{"formula": "am-InGaZnO4", "case": "11 non-hydroxyl O atoms (those within 4 Å of the defect) at interstitial H (charge -1; as a hydroxyl; nearest metals Zn at 2.6 Å, Zn at 2.7 Å, In at 2.7 Å, In at 2.9 Å and Zn at 3.4 Å)", "xc": "r2SCAN", "remark": "not checked against measurements; a learned potential made the glass; it may ionize in a larger cell; metals trap two of the electrons, and in HSE06 such forms are almost never as stable as charge +1; without the cell's charged background, about 0.2 eV higher per unit of positive charge", "mean initial-state O 1s binding-energy shift (relative to the same atoms without the defect) [eV]": -0.04}